DFT results

According to MACE-MPA-0 (machine-learned potential), CoPtSi2 in P2_1, no. 4 has a shear modulus (Hill average) of 43.82 GPa, a Young's modulus (Hill average) of 122.8 GPa, a Poisson's ratio (Hill average) of 0.401, a longitudinal speed of sound in a polycrystal of 5.107 km/s, a transverse speed of sound in a polycrystal of 2.075 km/s and an elastic Debye temperature of 300.1 K.
At the rev-vdW-DF2 level, NiZnSb in F-43m, no. 216 (uniaxially strained by +1.5% along [111], zero transverse strain) shows a density of states within about 0.2 eV of the Fermi level of 0.376 states/eV per atom and a mean Fermi velocity of 8.375 10⁵ m/s.